Simulation summary

Formula  Symmetry  Functional  DOS within ~0.4 eV of E_F [states/eV per atom]
ordered TaGe0.25Si1.75  Pmm2  HSE06  0.229